Computed values

BaCaAg2Zn2 [P-3m1] | r2SCAN | avg. Bader charge (Ba) 1.24 e | avg. Bader charge (Ca) 1.36 e | avg. Bader charge (Ag) -0.93 e | avg. Bader charge (Zn) -0.37 e
Rb₂PtP₂ [Cmcm, #63] | r2SCAN+rVV10 | avg. Bader charge (Rb) 0.77 e | avg. Bader charge (Pt) -0.45 e | avg. Bader charge (P) -0.54 e
Y2Cr2O7 [C2/m] | r2SCAN+U | avg. Bader charge (Y) 2.28 e | avg. Bader charge (Cr) 2.05 e | avg. Bader charge (O) -1.24 e
FeCo₃ [Immm, #71] | r2SCAN | avg. Bader charge (Fe) 0.26 e | avg. Bader charge (Co) -0.09 e
LaMgGa₃ [Cmcm, #63] | r2SCAN | avg. Bader charge (La) 1.44 e | avg. Bader charge (Mg) 1.49 e | avg. Bader charge (Ga) -0.98 e
Na6NpO6 [R-3] | r2SCAN+U | avg. Bader charge (Na) 0.86 e | avg. Bader charge (Np) 2.73 e | avg. Bader charge (O) -1.31 e
Nb₂Se₃ [C2/m, #12] | r2SCAN | avg. Bader charge (Nb) 1.33 e | avg. Bader charge (Se) -0.88 e
layered perovskite NaYTiO₄ [Pbcm, #57] | r2SCAN | avg. Bader charge (Na) 0.89 e | avg. Bader charge (Y) 2.22 e | avg. Bader charge (Ti) 2.28 e | avg. Bader charge (O) -1.35 e
SbICl4 [P1] | r2SCAN+rVV10 | avg. Bader charge (Sb) 1.65 e | avg. Bader charge (I) 0.39 e | avg. Bader charge (Cl) -0.51 e
SrCaLa₂Ru [P4/mmm, #123] | r2SCAN | avg. Bader charge (Sr) 0.57 e | avg. Bader charge (Ca) 1.15 e | avg. Bader charge (La) 0.40 e | avg. Bader charge (Ru) -2.49 e
Rb4Ce3US8 [R-3m] | r2SCAN+rVV10 | avg. Bader charge (Rb) 0.80 e | avg. Bader charge (Ce) 1.87 e | avg. Bader charge (U) 1.96 e | avg. Bader charge (S) -1.35 e
Sc2Ni4P3 [P-62m] | r2SCAN | avg. Bader charge (Sc) 1.62 e | avg. Bader charge (Ni) -0.09 e | avg. Bader charge (P) -0.95 e
brucite-type cadmium hydroxide | r2SCAN+rVV10 | avg. Bader charge (Cd) 1.36 e | avg. Bader charge (O) -1.25 e | avg. Bader charge (H) 0.57 e
AgPaSiO5 [C2/c] | r2SCAN | avg. Bader charge (Ag) 0.70 e | avg. Bader charge (Pa) 3.08 e | avg. Bader charge (Si) 3.32 e | avg. Bader charge (O) -1.42 e
Hf4AuAl3 [Pmm2] | r2SCAN | avg. Bader charge (Hf) 1.04 e | avg. Bader charge (Au) -2.33 e | avg. Bader charge (Al) -0.62 e
Mg₂ZnNiO₄ [P2/m, #10] | r2SCAN+U | avg. Bader charge (Mg) 1.75 e | avg. Bader charge (Zn) 1.32 e | avg. Bader charge (Ni) 1.28 e | avg. Bader charge (O) -1.52 e